DFT results

α-AlF$_3$(01$\bar{1}$2) at the pentacoordinated surface site, reaction Al(acac)2* + F* + Sn(acac)2(g) → Al(acac)3* + SnF(acac)(g) at a top Al atom (originally bonded to 5 F), cell area 1.92 nm²
functional: RPBE//r²SCAN+rVV10
remark: not checked against measurements; a state may be metastable
ligand uptake energy (negative = exothermic): 1.02 eV

MgF$_2$ (110) surface, reaction Mg* + F* + SiH4(g) → MgH* + SiH3F(g) at a top Mg atom (originally bonded to 5 F), cell area 1.58 nm²
functional: ωB97M-V//r²SCAN+rVV10
remark: not checked against measurements; a state may be metastable
ligand uptake energy (negative = exothermic): 1.36 eV

amorphous Al$_2$O$_3$ with 7.2×10¹⁴ F atoms/cm², reaction Al(C2H5)* + F* + C2H6(g) → Al(C2H5)2* + HF(g) at a top Al atom (originally bonded to 2 O and 2 F), cell area 1.11 nm²
functional: ωB97M-V//r²SCAN+rVV10
remark: not checked against measurements; a state may be metastable; one patch of a glass that a learned potential made; the surface is metastable, as it has a lower form
ligand uptake energy (negative = exothermic): 2.41 eV

HfF$_4$ (100) surface, reaction HfCl3* + F* + HCl(g) → HfCl4* + HF(g) at a top Hf atom (originally bonded to 6 F), cell area 1.52 nm²
functional: HSE06-D3(BJ)//r²SCAN+rVV10
remark: not checked against measurements; a state may be metastable
ligand uptake energy (negative = exothermic): 0.70 eV

uncovered (110) surface of TiO$_2$ in the rutile structure, reaction Ti* + CF3COOH(g) → Ti(CF3COO)* + H* (on O) at a top Ti atom (originally bonded to 5 O), cell area 1.15 nm²
functional: rev-vdW-DF2//r²SCAN+rVV10
remark: not checked against measurements; sensitive to the slab's thickness
ligand uptake energy (negative = exothermic): -1.95 eV

LaCl3(10-10), reaction La(CH3)2* + Cl* + CH4(g) → La(CH3)3* + HCl(g) at a top La atom (originally bonded to 8 Cl), 1.96 nm² cell
functional: HSE06-D3(BJ)//r²SCAN+rVV10
remark: not checked against measurements
ligand uptake energy (negative = exothermic): 3.43 eV

β-ZrF4(100), reaction Zr* + F* + HBr(g) → ZrBr* + HF(g) at a top Zr atom (originally bonded to 6 F), 1.54 nm² cell
functional: RPBE//r²SCAN+rVV10
remark: not checked against measurements
ligand uptake energy (negative = exothermic): 0.42 eV

bare bixbyite Sc2O3(111), reaction Sc* + Hacac(g) → Sc(acac)* + H* (on O) at a top Sc atom (originally bonded to 5 O), 1.67 nm² cell
functional: r²SCAN+rVV10
remark: not checked against measurements; a state may be metastable
ligand uptake energy (negative = exothermic): -2.32 eV

amorphous HfO2 with 6.7 F per nm², reaction Hf(OCH3)3* + F* + CH3OH(g) → Hf(OCH3)4* + HF(g) at a top Hf atom (originally bonded to 5 F and 1 O), 1.19 nm² cell
functional: HSE06-D3(BJ)//r²SCAN+rVV10
remark: not checked against measurements; one patch of a glass that a learned potential made; the surface is metastable, as it has a lower form
ligand uptake energy (negative = exothermic): 0.23 eV

YF$_3$ (010) surface, reaction Y(NH3)* + NH3(g) → Y(NH3)2* at a top Y atom (originally bonded to 8 F), cell area 1.66 nm²
functional: HSE06-D3(BJ)//r²SCAN+rVV10
remark: not checked against measurements; a state may be metastable
ligand uptake energy (negative = exothermic): 0.59 eV

MgCl2(10-14), reaction Mg(CH3CN)* + CH3CN(g) → Mg(CH3CN)2* at a top Mg atom (originally bonded to 5 Cl), 1.56 nm² cell
functional: rev-vdW-DF2//r²SCAN+rVV10
remark: not checked against measurements; a state may be metastable
ligand uptake energy (negative = exothermic): -0.51 eV

GaF3(01-12) at its fivefold site, reaction GaI* + F* + HI(g) → GaI2* + HF(g) at a top Ga atom (originally bonded to 5 F), 2.01 nm² cell
functional: HSE06-D3(BJ)//r²SCAN+rVV10
remark: not checked against measurements; a state may be metastable
ligand uptake energy (negative = exothermic): 0.00 eV

CoCl2(10-14), reaction Co* + PEt3(g) → Co(PEt3)* at a top Co atom (originally bonded to 5 Cl), 1.49 nm² cell
functional: rev-vdW-DF2//r²SCAN+rVV10
remark: not checked against measurements; another spin state is close in energy; its electronic state is in doubt
ligand uptake energy (negative = exothermic): -1.59 eV

amorphous HfF$_4$, reaction Hf* + F* + Ga(NMe2)3(g) → Hf(NMe2)* + GaF(NMe2)2(g) at a top Hf atom (originally bonded to 6 F), cell area 1.39 nm²
functional: rev-vdW-DF2//r²SCAN+rVV10
remark: not checked against measurements; one site of one small amorphous model
ligand uptake energy (negative = exothermic): 0.08 eV

fluorinated monoclinic HfO2(-111), with 18.3 F per nm², reaction Hf(Me2amd)* + F* + H(Me2amd)(g) → Hf(Me2amd)2* + HF(g) (Me2amd = N,N'-dimethylacetamidinate) at a top Hf atom (originally bonded to already come out onto the surface, 6.3 Å from its site, and has 6 F), in a rebuilt form of the surface, 1.31 nm² cell
functional: r²SCAN+rVV10
remark: not checked against measurements; includes a rearrangement of the surface; the surface has many rebuilt forms, and lower ones may exist; the surface is metastable, as it has a lower form
ligand uptake energy (negative = exothermic): -0.72 eV

bare monoclinic ZrO2(-111), reaction Zr* + CH3OH(g) → Zr(OCH3)* + H* (on O) at a top Zr atom (originally bonded to 6 O), 1.33 nm² cell
functional: HSE06-D3(BJ)//r²SCAN+rVV10
remark: not checked against measurements
ligand uptake energy (negative = exothermic): -1.63 eV

CuI (110) surface, reaction Cu* + TMEDA(g) → Cu(TMEDA)* (TMEDA = tetramethylethylenediamine) at a top Cu atom (originally bonded to 3 I), cell area 1.52 nm²
functional: ωB97M-V//r²SCAN+rVV10
remark: not checked against measurements; includes a rearrangement of the surface
ligand uptake energy (negative = exothermic): -1.16 eV

SnF4(001), reaction SnCl2* + F* + HCl(g) → SnCl3* + HF(g) at a top Sn atom (originally bonded to 6 F), 1.65 nm² cell
functional: RPBE//r²SCAN+rVV10
remark: not checked against measurements; a state may be metastable
ligand uptake energy (negative = exothermic): 0.45 eV

adsorbate-free In$_2$O$_3$(111) (bixbyite), reaction In* + HCOOH(g) → In(HCOO)* + H* (on O) at a top In atom (originally bonded to 5 O), cell area 1.78 nm²
functional: r²SCAN+rVV10
remark: not checked against measurements; a state may be metastable
ligand uptake energy (negative = exothermic): -2.29 eV

InF$_3$ (01$\bar{1}$2) surface, reaction InCl2* + F* + SiCl4(g) → InCl3* + SiFCl3(g) at a top In atom (originally bonded to 6 F), cell area 1.17 nm²
functional: HSE06-D3(BJ)//r²SCAN+rVV10
remark: not checked against measurements; a state may be metastable
ligand uptake energy (negative = exothermic): -0.47 eV

LaF3(0001), reaction La(acac)2* + F* + Hacac(g) → La(acac)3* + HF(g) at a top La atom (originally bonded to 9 F), 1.33 nm² cell
functional: r²SCAN+rVV10
remark: not checked against measurements; a state may be metastable
ligand uptake energy (negative = exothermic): 0.50 eV

fluorinated β-Ga$_2$O$_3$(010) with 11.6 F/nm², reaction Ga* + F* + Hacnac(g) → Ga(acnac)* + HF(g) (acnac = 4-iminopent-2-en-2-olate) at a top Ga atom (originally bonded to 3 F and 2 O), cell area 1.37 nm²
functional: HSE06-D3(BJ)//r²SCAN+rVV10
remark: not checked against measurements; the surface is metastable, as it has a lower form
ligand uptake energy (negative = exothermic): -1.40 eV

amorphous AlOF, reaction Al(OCH3)* + F* + Si(CH3)3(OCH3)(g) → Al(OCH3)2* + SiF(CH3)3(g) at a top Al atom (originally bonded to 4 F and 2 O), in a rebuilt form of the surface, 1.39 nm² cell
functional: HSE06-D3(BJ)//r²SCAN+rVV10
remark: not checked against measurements; one site of one small amorphous model
ligand uptake energy (negative = exothermic): -0.42 eV

clean MnO(100) surface, reaction Mn(acac)* + Hacac(g) → Mn(acac)2* + H* (on O) at a top Mn atom (originally bonded to 5 O), cell area 1.35 nm²
functional: RPBE//r²SCAN+rVV10
remark: not checked against measurements; a state may be metastable; a structure isn't fully relaxed
ligand uptake energy (negative = exothermic): -0.09 eV

LiF (100) surface, reaction Li* + F* + H(Me2amd)(g) → Li(Me2amd)* + HF(g) (Me2amd = N,N'-dimethylacetamidinate) at a top Li atom (originally bonded to 5 F), cell area 1.18 nm²
functional: r²SCAN+rVV10
remark: not checked against measurements
ligand uptake energy (negative = exothermic): 2.19 eV

β-PbF$_2$ (111) surface, reaction Pb* + F* + Hhfac(g) → Pb(hfac)* + HF(g) at a top Pb atom (originally bonded to 7 F), cell area 1.35 nm²
functional: RPBE//r²SCAN+rVV10
remark: not checked against measurements
ligand uptake energy (negative = exothermic): 1.38 eV

amorphous HfOF$_2$, reaction HfCl* + F* + HCl(g) → HfCl2* + HF(g) at a top Hf atom (originally bonded to 6 F), cell area 1.39 nm²
functional: rev-vdW-DF2//r²SCAN+rVV10
remark: not checked against measurements; one site of one small amorphous model
ligand uptake energy (negative = exothermic): 0.25 eV

clean CaO(100) surface, reaction Ca(acac)* + Hacac(g) → Ca(acac)2* + H* (on O) at a top Ca atom (originally bonded to 5 O), cell area 1.37 nm²
functional: HSE06-D3(BJ)//r²SCAN+rVV10
remark: not checked against measurements
ligand uptake energy (negative = exothermic): -2.21 eV

FeCl$_2$ (10$\bar{1}$4) surface, reaction Fe(PMe3)* + PMe3(g) → Fe(PMe3)2* at a top Fe atom (originally bonded to 5 Cl), cell area 1.50 nm²
functional: HSE06-D3(BJ)//r²SCAN+rVV10
remark: not checked against measurements
ligand uptake energy (negative = exothermic): -0.82 eV

rutile-structured SnO$_2$(110) after surface fluorination to 9.3 F/nm², reaction Sn(acac)* + F* + Hacac(g) → Sn(acac)2* + HF(g) at a top Sn atom (originally bonded to 5 O and 1 F), cell area 1.29 nm²
functional: rev-vdW-DF2//r²SCAN+rVV10
remark: not checked against measurements; a state may be metastable; sensitive to the slab's thickness
ligand uptake energy (negative = exothermic): 1.08 eV

CaF2(111), reaction Ca* + NH3(g) → Ca(NH3)* at a top Ca atom (originally bonded to 7 F), 1.52 nm² cell
functional: RPBE//r²SCAN+rVV10
remark: not checked against measurements
ligand uptake energy (negative = exothermic): -0.31 eV